Computed values

A Xe atom (no bond to the surface) of reacted XeF2 (split into Xe (with no bond to the surface), F (on Ga) and F (on As)) on bare In0.5Ga0.5As(110) (coverage 0.69 per nm²) was studied in r²SCAN ΔSCF on r²SCAN+rVV10 geometries (remark: not checked against measurements; the alloy is an ordered stand-in; other products may be lower), where its Xe 3d5/2 binding energy shift relative to Xe bonded to 2 F in gas-phase XeF$_2$ equals -4.44 eV, its ΔBE_initial(Xe 3d5/2) vs. Xe bonded to 2 F in XeF$_2$(g) equals -2.77 eV and its final-state contribution to the Xe 3d5/2 core-level shift relative to Xe bonded to 2 F in gas-phase XeF$_2$ equals -1.67 eV.